At the hybrid DFT (HSE06) level, B6 Ga1 O18 Sc1 Sr6 (R$\bar{3}$) shows a net magnetization of 0.00 μB/atom.

According to r2SCAN+rVV10, the (113) surface of MnRh4In3 (P4/mmm) has a surface energy σ of 2.05 J/m^2.

At the r2SCAN+rVV10 level, the (011) surface of Ca1 O5 Te2 (P2$_{1}$/c) shows a surface energy σ of 0.54 J/m^2.

At the DFT (r2SCAN) level, Dy6 S4 Tl1 (C2/m) shows a calculated density of 8.26 g cm⁻³, a decomposition energy ΔE$_{d}$ (compound minus competing phases) of 92 meV/atom and an electronic density of states at the Fermi level N(E$_{F}$) of 0.35 per eV per atom.

At the hybrid DFT (HSE06) level, Ag2 Nb4 O11 (Cc) shows a net magnetization of 0.00 μB/atom.

According to hybrid DFT (HSE06), MgTi2O2(PO4)2 (P21/c) has a cell volume per atom of 11.6 Å³/atom.

At the DFT (r2SCAN) level, Bi3 Mo1 O36 Ta12 (P1) shows an E$_{form}$ of -2.77 eV per atom.

At the DFT (r2SCAN) level, Ba1 O9 Ti4 (Pmmn) shows a G of 60 GPa and a Young's modulus (Y) of 159 GPa.

According to r2SCAN+rVV10, Sb1 Se4 Te1 (P2/m) has a cell volume per atom of 27.0 Å³/atom.

According to DFT (r2SCAN), Ge1 Mg1 Na2 O4 (Pc) has a cell volume per atom of 13.3 Å³/atom.

At the the study of a molecule's splitting in DFT (r2SCAN, on a path from the gas that only a learned potential relaxed) level, the (10$\bar{1}$1) surface of Ni1 V12 (R$\bar{3}$m) (remark: on (10−11)) shows a r2SCAN E$_{act}$ for surface dissociation of H$_{2}$ (gas-phase initial state) of 0 eV.

At the DFT (r2SCAN) level, the (321) surface of La3Se4 (I-43d) shows a surface energy σ of 0.65 J/m^2.

At the DFT (r2SCAN) level, the (101) surface of TbPdGe (Pnma) shows a surface energy σ of 1.13 J/m^2.

According to DFT (r2SCAN), Ba3 O7 Ta2 (I4/mmm) has an elongation of the equilibrium crystal shape of 1, a flatness of the minimum-surface-energy crystal shape of 2.05, an area fraction of the dominant facet family in the Wulff shape of 47 %, a ⟨γ⟩_Wulff of 0.73 J/m^2, a 5 nm particle formation energy of -2.995 eV per atom and a sphericity of the Wulff shape of 0.84.

According to hybrid DFT (HSE06), Cs1 I1 O6 Sn1 (P312) has a calculated energy band gap of 4.28 eV.

According to DFT (LDA), a neutral indium vacancy in β-InSe (under indium-rich conditions) has a formation energy E$_{f}$ of 2.03 eV.